Simulation summary

isolated slab with 5 metal-atom layers built from bulk antipolar Pbca ZrO2 in the (001) orientation, indexed on a 10.1 × 5.3 × 5.1 Å cell, bare
functional: r2SCAN+rVV10
remark: not checked against measurements
tensile surface stress along the 5.26 Å in-plane lattice vector (compression negative): 0.82 N/m
surface stress in the in-plane direction orthogonal to the 5.26 Å edge of the surface cell (positive values tensile): 1.07 N/m
absolute shear surface stress along the 5.26 Å lattice vector: 0.00 N/m